First-principles data

HSE06-D3//r2SCAN+rVV10 gives Hf(NMe2)4 adsorbed on β-Si3N4(0001) with 6.0 OH and 6.0 NH per nm² (coverage 0.67 per nm², reacted: HfC8H25N4 (with H from the surface, on O)) (remark: not checked against measurements; the surface is metastable, as it has a lower form; other products may be lower) an adsorption energy of the reacted state relative to the gas-phase molecule (negative if exothermic) of -2.07 eV. vdW-DF2 gives SiH2 adsorbed on Ir(111), with a quarter layer of O in fcc hollows (2×2) (coverage 0.98 per nm², reacted: split into SiH (on Ir and O) and H (on Ir), 1 Si-H bond opened) (remark: not checked against measurements; other products may be lower) an adsorption energy of the reacted state relative to the gas-phase molecule (negative if exothermic) of -4.13 eV. r2SCAN+rVV10 in VASP gives F2 adsorbed on bare Mo(110) (coverage 0.89 per nm², reacted: split into 2 × F (on Mo), 1 F-F bond opened) (remark: this method missed its lab check) an adsorption energy of the reacted state relative to the gas-phase molecule (negative if exothermic) of -8.62 eV. vdW-DF2 predicts that HI(ads) on clean Co(0001) (coverage 1.19 per nm², reacted: split into I (on Co) and H (on Co), 1 I-H bond opened) (remark: the same calculation in r2SCAN+rVV10 missed its lab check; other products may be lower) has an adsorption energy of the reacted state relative to the gas-phase molecule (negative if exothermic) of -1.91 eV. r2SCAN+rVV10 predicts that ZnMe2 adsorbed on bare Ru(0001) (coverage 0.99 per nm², reacted: split into ZnCH3 (on Ru) and CH3 (on Ru), 1 Zn-C bond opened) (remark: this method missed its lab check; other products may be lower) has an adsorption energy of the reacted state relative to the gas-phase molecule (negative if exothermic) of -2.50 eV. r2SCAN+rVV10 predicts that O₂ on H-terminated 4H-SiC(0001), all top-layer Si dangling bonds capped by H (coverage 1.02 per nm², reacted: split into 2 × OH (with H from the surface, on Si), 1 O-O bond opened) (remark: not checked against measurements; other products may be lower) has an adsorption energy of the reacted state relative to the gas-phase molecule (negative if exothermic) of -7.04 eV. HSE06-D3//r2SCAN+rVV10 predicts that 1,3-dimethylimidazol-2-ylidene adsorbed on bare Cu2O(111) (coverage 0.81 per nm², reacted: C5H8N2O (with O from the surface, unbound)) (remark: other products may be lower) has an adsorption energy of the reacted state relative to the gas-phase molecule (negative if exothermic) of -2.80 eV. HSE06-D3//r2SCAN+rVV10 predicts that SOCl₂/Si(100)-(2×1)-H (one H bonded to each dimer atom) (coverage 0.85 per nm², reacted: split into SOCl (on Si) and Cl (on Si), 1 S-Cl bond opened) (remark: not checked against measurements; other products may be lower) has an adsorption energy of the reacted state relative to the gas-phase molecule (negative if exothermic) of -2.08 eV. ωB97M-V//r2SCAN+rVV10 gives iPrOH adsorbed on dried amorphous SiO2, with strained, exposed Si and 1.4 free OH per nm² (coverage 0.69 per nm², reacted: split into C3H7O (on Si) and H (on O), 1 O-H bond opened) (remark: the same calculation in r2SCAN+rVV10 missed its lab check; one small patch, and a learned potential made the glass; the surface is metastable, as it has a lower form; other products may be lower) an adsorption energy of the reacted state relative to the gas-phase molecule (negative if exothermic) of -2.42 eV. HSE06-D3//r2SCAN+rVV10 predicts that SiCl₄ adsorbed on the hydroxylated (101̄0) surface of wurtzite ZnO carrying 3.0 terminal OH, 3.0 bridging OH and 3.0 H₂O per nm² (coverage 0.75 per nm², reacted: split into SiOHCl3 (with OH from the surface, unbound) and Cl (on Zn), 1 Si-Cl bond opened) (remark: not checked against measurements; other products may be lower) has an adsorption energy of the reacted state relative to the gas-phase molecule (negative if exothermic) of -1.82 eV. ωB97M-V//r2SCAN+rVV10 predicts that OH adsorbed on hydroxylated rutile SnO2(110), with 4.7 terminal OH and 4.7 bridging OH per nm² (coverage 0.78 per nm², reacted: OH2 (with H from the surface, unbound)) (remark: not checked against measurements; depends on the slab's thickness; other products may be lower) has an adsorption energy of the reacted state relative to the gas-phase molecule (negative if exothermic) of -0.23 eV. HSE06-D3//r2SCAN+rVV10 gives SF4 adsorbed on bare α-Al2O3(0001) (coverage 0.73 per nm², reacted: split into SF3 (on O) and F (on Al), 1 S-F bond opened) (remark: not checked against measurements; other products may be lower) an adsorption energy of the reacted state relative to the gas-phase molecule (negative if exothermic) of -1.94 eV. r2SCAN+rVV10 predicts that AlMe3 adsorbed on chlorinated rutile TiO2(110), with 2.6 terminal Cl and 2.6 bridging Cl per nm² (coverage 0.87 per nm², reacted: split into AlCH3 (on Cl and O) and C2H6 (unbound), 2 Al-C bonds opened and 1 C-C bond formed) (remark: not checked against measurements; electrons probably enter the slab's conduction band, so it's sensitive to the cell and method; depends on the slab's thickness; counts from the monomer, though the vapour can be largely dimers; other products may be lower) has an adsorption energy of the reacted state relative to the gas-phase molecule (negative if exothermic) of -3.41 eV. vdW-DF2 gives Pt(PF₃)₄(ads) on clean Cu(111) (coverage 1.14 per nm², reacted: split into PtP4F11 (on Cu) and F (on Cu), 1 P-F bond opened) (remark: the same calculation in r2SCAN+rVV10 missed its lab check; other products may be lower) an adsorption energy of the reacted state relative to the gas-phase molecule (negative if exothermic) of -0.06 eV. HSE06-D3//r2SCAN+rVV10 gives H2S adsorbed on bare bixbyite In2O3(111) (coverage 0.56 per nm², reacted: split into SH (on In) and H (on O), 1 S-H bond opened) (remark: not checked against measurements; other products may be lower) an adsorption energy of the reacted state relative to the gas-phase molecule (negative if exothermic) of -2.42 eV. r2SCAN+rVV10 gives Si₂Cl₆ on W(110) with one threefold-hollow O per two surface W atoms in a (2×1) arrangement (coverage 0.88 per nm², reacted: split into Si2Cl4 (on O and W) and 2 × Cl (on W), 2 Si-Cl bonds opened) (remark: not checked against measurements; other products may be lower) an adsorption energy of the reacted state relative to the gas-phase molecule (negative if exothermic) of -2.77 eV.